Computed values

marcasite iron disulfide [Pnnm], biaxially strained by +1.5% in the (001) plane, cell otherwise fixed
functional: r2SCAN
energy relative to the unstrained structure: 6.996 meV atom⁻¹
average in-plane stress (σxx + σyy)/2 (tensile > 0): 5.589 GPa

Ga4TeS3 [P3m1], biaxially strained by -2.25% in the (0001) plane, cell otherwise fixed
functional: r²SCAN+rVV10
energy relative to the unstrained structure: 11.64 meV atom⁻¹
average in-plane stress (σxx + σyy)/2 (tensile > 0): -3.632 GPa

ZnMoN2 [P63mc], biaxially strained by +2% in the (10-10) plane
functional: PET-MAD-S 1.6 (machine-learned potential)
energy relative to the unstrained structure: 14.46 meV atom⁻¹
average in-plane stress (σxx + σyy)/2 (tensile > 0): 10.88 GPa

MoPt [Pmma], -2.4% biaxial strain in the (010) plane
functional: SevenNet-l3i5 (machine-learned potential)
energy relative to the unstrained structure: 23.58 meV atom⁻¹
average in-plane stress (σxx + σyy)/2 (tensile > 0): -9.888 GPa